r²SCAN+rVV10 gives the ligand transfer F* + GeCl4 → Cl* + GeFCl3, which hands Cl to a top Si atom (originally bonded to 3 N and 1 F) on (0001)-oriented β-Si₃N₄ with a mixed surface termination of F (6.0 per nm²) and NH (6.0 per nm²) (1.50 nm² supercell) (remark: not checked against measurements) a reactant adsorption energy before reaction (negative means binding) of -0.41 eV, a ΔEr from isolated reactants to desorbed products of 0.73 eV, a reaction energy to the adsorbed products, referenced to the separated reactants, excluding desorption of 0.23 eV and a desorption energy (E_des) of the gas-phase product of 0.50 eV.
r²SCAN+rVV10 predicts that the reaction In(CH3)2* → InCH3* + CH3* (decomposition of an adsorbed fragment; the group's CH3 moves to a surface As atom that is bonded to its site, and its In atom bonds to a surface As atom that is two bonds from its site) at a threefold atom at the trench's edge and the dimer atom that it bears (Ga-CH3 and As-In(CH3)2) on β2 phase of the otherwise clean GaAs(001)-(2×4) surface (2.55 nm² supercell) (remark: other bonds change too; the saddle covers only part of the step; the surface rearranged as it relaxed) has a zero-point vibrational energy correction to the barrier height of -0.04 eV.
B3LYP-D4/C-PCM with no outer waters predicts that [Pt(CH₃N₅)(OH)₄(H₂O)] (solvent: water) (octahedral, singlet, ligand bound by 1 ring N, protonated at ring N; ligand, in any protonation state: 5-aminotetrazolate) has a bond distance d(O–H) for the H with the most positive atomic charge of 0.975 Å, a zero-point energy correction of 381.2 kJ/mol and a coordination number of Pt of 6.
HSE06 gives the (S_C–Fᵢ) defect complex in 4H-SiC (ground-state configuration in each charge state) (remark: not checked against measurements) a relaxation volume in charge state +1 with the Fermi level at the valence band maximum of 17.2 Å^3, a defect relaxation volume in charge state +1 at EF = E_CBM of 17.5 Å^3, a dE_f/dε_∥ ((001) biaxial strain, tension positive, charge state +1, EF = E_VBM) of -467 meV/%, a strain derivative of the defect formation energy for uniaxial stress along [100] (tensile strain positive), charge state +1, EF at the VBM, minimum over defect orientations of -185 meV/% and an upper limit over orientations of the formation energy vs. tensile strain slope, uniaxial stress along [100], charge +1, Fermi energy at the valence band edge of -184 meV/%.
r2SCAN gives PtAl₂ (space group No. 225) (fluorite structure, hydrostatically stretched to 2 GPa tension then sheared on (001) along [110], all other stresses relaxed, zero strain and stress at the stretched state) (remark: past the first instability in r2SCAN) a strain along the plane normal under 14% shear of -2.1 %, a strain along the plane normal under 17.5% shear of -3.4 %, a strain along the plane normal under 21% shear of -4.9 %, a strain along the plane normal under 24.5% shear of -6.3 %, a strain along the plane normal under 28% shear of -7.8 % and a strain along the plane normal under 31.5% shear of -9.0 %.
LDA gives antipolar orthorhombic (Pbca) HfO2 with Gd on 12.5% of the cation sites and compensating vacancies on 3.12% of the O sites (clamped to the polar phase's (111) plane at +2% biaxial strain, in its own lowest orientation, one quasi-random Hf28Gd4O62 cell) (remark: not checked against measurements; 4f levels left out) a calculated energy gap (counting any defect levels) of 3.89 eV.
rev-vdW-DF2//r²SCAN+rVV10 gives the reaction Ni(THF)* + THF(g) → Ni(THF)2* at the added Ni atom (originally bonded to 4 Cl) on (10-14) surface of NiCl₂ with one extra NiCl₂ unit (1.44 nm² supercell) (remark: not checked against measurements) a reaction energy ΔE for taking up the ligand of -1.03 eV.
TASK on r²SCAN geometries predicts that hexagonal InN (P63mc) in which Te substitutes for 2.78% of the N (dopant concentration 8.9×10²⁰ cm⁻³) (neutral dopants in a periodic supercell, undoped r2SCAN lattice parameters, without SOC) (remark: not checked against measurements) has a free-electron density normalized to the dopant density (n/N_dop) of 1.
HSE06 gives a Mo_Zn center in B4 ZnO (spin-1/2 center with charge +3, near-Cs symmetry) a N↑ − N↓ summed over all Mo atoms of 0.79 electrons, a N↑ − N↓ summed over all O atoms of 0.18 electrons and a N↑ − N↓ summed over all Zn atoms of 0.03 electrons.
HSE06 gives the (Ga_Zn–V_In) defect complex in InGaZnO₄ (space group No. 10) (ordered-cation cell, In site, coordination number 6 (O), d_avg = 2.19 Å, M = 2 μB (q = +2), M = 1 μB (q = +1)) (remark: the same atoms are lower as another defect; from an extrapolated curve; such values missed their lab check) an E_rel (q = +2, from the q = +1 geometry) of 1.01 eV and a Huang–Rhys factor on the q = +2 potential energy surface, starting from the q = +1 structure of 31.
r2SCAN gives a Hf_In center in ZB InP (ground-state configuration in each charge state) a one third of the trace of the isotropic elastic dipole tensor, Tr(P)/3, in the +1 charge state with the Fermi energy at the valence-band edge (positive if the defect expands the lattice) of 0.9 eV.
ωB97X-D3(BJ) gives the ligand-exchange reaction SiHCl₃ + Si(CH₃)₃[N(CH₃)₂] → SiCl₃N(CH₃)₂ + SiH(CH₃)₃ in the gas phase a d(Si–N) of the new bond in the first product of 1.68 Å, a Mayer bond order (MBO) of the newly formed Si–N bond in the first product of 1.27, a Hirshfeld stockholder charge on the first product's silicon atom of 0.38 e, a distance between the newly bonded Si and H atoms in the second product of 1.49 Å, a Mayer bond order (MBO) of the newly formed Si–H bond in the second product of 0.94 and a Hirshfeld charge at the Si center of the second product of 0.36 e.
optB86b-vdW predicts that a bilayer of GaSe-type Ga2SeTe (Te-Ga-Ga-Se from the bottom) on ZrSe2 in AbC AbbA stacking (sites labeled bottom to top, uppercase for anions and lowercase for cations, strained to the same lattice parameter) (remark: not checked against measurements; rough, as the gap is nearly or fully closed) has a valence band maximum with respect to the top-surface vacuum level of -5.246 eV and an EC − E_vac,top of -5.248 eV.
r2SCAN predicts that AlAs (F-43m) with Te on 6.25% of the As sites (1.4×10²¹ cm⁻³) (periodic array of neutral dopants, at the undoped r2SCAN lattice, no spin-orbit coupling) (remark: the same calculation in HSE06 missed its lab check) has a calculated band gap change of the undoped host at the same electron concentration in a jellium background of -0.020 eV, an electron optical mass in the jellium-doped pure host at equal carrier density of 0.438 m₀ and an intraband plasma frequency of the pure host at equal electron doping with a homogeneous neutralizing background of 2.07 eV.
harmonic transition-state theory on RPBE//rev-vdW-DF2 predicts that the formation of SiH₂CH₃* and H* from SiH₃CH₃* on the Ni/Si-terminated NiSi(111) slab with CH₃ preadsorbed at a surface density of 5.2 nm⁻² (supercell area of 1.16 nm²) (remark: any barrier to entering the layer is left out; DFT didn't follow the whole path) has a log10(reaction probability per collision from the gas) at 300 °C, site blocking by the layer ignored of -15.6.
TASK on r²SCAN geometries gives GaSb (F-43m) with Mg on 3.12% of the Ga sites (5.5×10²⁰ cm⁻³) (periodic array of neutral dopants, at the undoped r2SCAN+rVV10 lattice, no spin-orbit coupling) (remark: not checked against measurements) a rigid-band Fermi energy measured downward from the valence band edge of the dopant-free host at matched hole density of 0.272 eV and a density of states at the Fermi energy for a rigid-band model of the pristine host with equal hole density of 3.2e+21 per eV per cm³.
r²SCAN+rVV10//rev-vdW-DF2 predicts that the reaction CH3N(CH3)CH2CHN(CH3)CH3* → CH3N(CH3)CH2CH* + N(CH3)2* on Al-terminated NiAl(100) (remark: the same calculation in rev-vdW-DF2 missed its lab check) has an ETS − EIS, with the adsorbed reactant as initial state of 0.89 eV.
DD-PBE0 on HSE06 geometries gives a Mg_Al center in theta-Al₂O₃ (charge +1, spin 1, on the Al site with 6 O at a mean 1.93 Å, about Cs symmetry, nucleus: O with 3 Al at 1.77 to 1.90 Å, 3.06 Å from the atom with the most spin) an a_iso(¹⁷O) of -2.35 MHz, an axial component of the ¹⁷O hyperfine tensor, (A∥ − A_iso)/2 of -2.01 MHz, a ¹⁷O CQ of 2.45 MHz and a Voronoi spin population of the atom of 0.025 electrons.
DD-PBE0 on HSE06 geometries predicts that an In_Sn center in rutile SnO₂ (space group No. 136) (+1 charge state, total spin 1, close to C2v) has a N↑ − N↓ summed over all In atoms of -0.01 electrons, a N↑ − N↓ summed over all O atoms of 2.04 electrons and a N↑ − N↓ summed over all Sn atoms of -0.03 electrons.
RPBE//rev-vdW-DF2 predicts that the reaction WOF₄(g) + 3 HCOOH(g) → W(s) + 3 CO₂(g) + H₂O(g) + 4 HF(g) (remark: this method missed its lab check, putting depositions too far uphill) has a ΔE_rxn (electronic) of 1.73 eV, a reaction free energy at 200 °C with each gas at 1 bar of -0.83 eV, a reaction free energy at 300 °C with each gas at 1 bar of -1.34 eV and a reaction free energy at 400 °C with each gas at 1 bar of -1.84 eV.
r²SCAN on r²SCAN+rVV10 geometries gives intact adsorbed CHF3 on a-HfO₂ with F coverage of 6.7 nm⁻² (surface concentration Γ = 0.84 nm⁻²) (remark: one small patch, and a learned potential made the glass; the surface is metastable, as it has a lower form) an adsorbate-induced vacuum level shift relative to the adsorbate-free surface of -0.02 eV.
r²SCAN+rVV10//rev-vdW-DF2 gives AlH(dmap) adsorbed on Ni(111) (dmap: 1-dimethylamino-2-propoxide) (remark: the same calculation in rev-vdW-DF2 missed its lab check; some starts fell apart, so it may be short-lived) a formation energy relative to Al(s), CH₄(g), H₂O(g), NH₃(g) and H₂(g) of 2.51 eV.
HSE06-D3(BJ) on r²SCAN+rVV10 geometries predicts that AbC/CbA-stacked SnSSe over HfSe₂ (S, Sn and Se planes from the bottom up) (sites labeled bottom to top, uppercase for anions and lowercase for cations, strained to the same lattice parameter) (remark: not checked against measurements; sensitive to the layer spacing, which this method didn't relax) has an energy measured from that of the AbC AcB stacking sequence of 124.23 meV per unit cell.
r2SCAN gives a Rh_Si center in WSi₂ (space group No. 139) (rich limits from the elemental reference phases or the onset of spontaneous vacancy formation, neglecting secondary compound phases) (remark: not checked against measurements; may not be converged with the cell's size) a solution energy of Rh under W-rich conditions, relative to bulk Rh of 1.79 eV and a solution energy of Rh under Si-rich conditions, relative to bulk Rh of 2.25 eV.
rev-vdW-DF2 predicts that atomic H adsorbed on Si-terminated MnP-type RhSi(011) (axes b < a < c) precovered with 4.4 CH2CHCH2 per nm² (supercell area of 1.58 nm²) has a shortest interfacial H–Rh bond, adsorbate H to surface Rh of 1.60 Å.
harmonic transition-state theory on optB88-vdW//rev-vdW-DF2 gives the reaction Al(N(CH3)2)(iPr-amd)* → Al(iPr-amd)* + N(CH3)2* on Al/Cu-terminated η2-CuAl(001) (axes b < c < a) (iPr-amd: N,N'-diisopropylacetamidinate) (remark: the same calculation in rev-vdW-DF2 missed its lab check on barriers) a log10 kf(200 °C) in s⁻¹ of 3.6, a log10 kf(300 °C) in s⁻¹ of 5.5, a log10 kf(400 °C) in s⁻¹ of 6.8 and a log10 of the reverse reaction rate per site in s⁻¹ at unit coverages and 300 °C of 9.2.
r2SCAN gives a Ga atom (bonded to 5 O; 3.97 Å from the defect) at an O vacancy (charge +2; the missing O was bonded to 4 In; nearest metals In at 2.0 Å, In at 2.3 Å, In at 2.3 Å, In at 2.4 Å and Ga at 3.8 Å) in amorphous In-Ga-Zn oxide (In:Ga:Zn = 2:3:1) (remark: such values missed their lab check; a learned potential made the glass; includes a lasting rearrangement of the glass; the sign means little, as η is near 1) a C_Q (e²qQ/h) of ⁷¹Ga of -14.2 MHz and an asymmetry parameter of the nuclear quadrupole interaction of 0.99.
PBEsol with a finer k-mesh on r²SCAN+rVV10 geometries gives the Ru(0001)/Hf₀.₅Zr₀.₅O₂(100)/Ru(0001) heterostructure in short circuit with Hf₀.₅Zr₀.₅O₂ in the P42/nmc phase (8 cation planes thick, ordered alloy, clamped to the polar phase's lattice, pseudocubic indices, fourfold axis in the plane along the polar phase's long axis, hcp Ru strained to fit the film, abrupt single-domain model) (remark: the same calculation in HSE06 missed its lab check; the electrode is strained by up to 5.9%) an n-type Schottky barrier height ΦBn (mean of the two interfaces) of 1.59 eV and a hole injection barrier averaged over the top and bottom electrodes of 2.66 eV.
PBE0-D3(BJ)//ωB97X-D3(BJ) gives the gas-phase reaction between AlH(CH₃)₂ and atomic Br yielding AlH(CH₂)(CH₃) and HBr by abstraction (remark: the same calculation in ωB97M-V missed its lab check on activation energies; the saddle lies below the separated products) a H(TS) − H(separated reactants) at 298 K on the doublet (S = 1/2) surface of 16.6 kJ/mol.
RPBE predicts that a 5-atom Nb cluster on bare TiN(111), ending in Ti (lowest form found, unreacted with the surface) (remark: the same calculation in r2SCAN+rVV10 missed its lab check; the slab's magnetism may be an artefact) has an E/atom above the bulk metal of 0.61 eV, a cohesive energy per atom of the adsorbed cluster, including its bonding to the surface, vs. free atoms (positive = bound) of 5.78 eV and a fragmentation energy, N → 3 + 2 atoms, both fragments adsorbed of 0.83 eV.
r²SCAN ΔSCF on r²SCAN+rVV10 geometries gives an N atom (bonded to O and Si of the surface) of adsorbed atomic N on amorphous SiO₂ with a surface Si-CH₃ density of 4.1 nm⁻² (surface concentration Γ = 0.69 nm⁻²) (remark: not checked against measurements; one small patch, and a learned potential made the glass; at best metastable, as a reacted form is lower; a bond of the surface opens; less sure, as electrons probably drifted into a level that the hole pulls down; about the mean of a spin-split line) a N 1s binding energy shift relative to N bonded to 3 H in gas-phase NH₃ of -0.96 eV and a final-state contribution to the N 1s core-level shift relative to N bonded to 3 H in gas-phase NH₃ of -2.54 eV.
PBEsol predicts that Ge impurity at the Sigma 11 (113) symmetric tilt boundary about [1-10] in fcc Cu (A = 0.85 nm² per solute) (remark: the same calculation in r2SCAN missed its lab check) has a segregation energy at the preferred site with respect to the substitutional position in bulk Cu (negative = exothermic) of -0.15 eV.